aluminum antimonide, hafnium-for-aluminum substitution | hybrid DFT (HSE06) | Hf–Sb nearest-neighbour bond length for charge +1: 2.80 Å | off-center distance of the Hf dopant, charge state +1: 0.12 Å | Hf–Al nearest-neighbour bond length for charge -1: 2.86 Å | off-center distance of the Hf dopant, charge state -1: 2.42 Å